First-principles data

* BaAgF4 (space group I4/mcm): r2SCAN meta-GGA rms displacement at 298 K (Ag, c) 0.096 Å, rms displacement at 298 K (Ag, perpendicular to c) 0.125 Å, rms displacement at 298 K (Ba, c) 0.116 Å, rms displacement at 298 K (Ba, perpendicular to c) 0.102 Å, rms displacement at 298 K (F, c) 0.170 Å, rms displacement at 298 K (F, perpendicular to c) 0.161 Å
* MnO(OH) (space group Pnma), at 600 K: r2SCAN+U median free path (heat carriers) 17 nm, median speed (heat carriers) 3.8 km/s, median lifetime (heat carriers) 4.0 ps
* MgPdSn (space group F-43m): r2SCAN meta-GGA phonon-limited resistivity at 300 K 6.7 μΩ cm
* Ta5Sb4 (space group I4/m): r2SCAN meta-GGA highest phonon frequency 227 cm-1, mean phonon frequency 140 cm-1, Debye temperature of the mean phonon frequency 269 K, widest phonon gap 0 cm-1, zero point energy 26.1 meV/atom, isochoric specific heat at 298 K 0.155 J/(g K)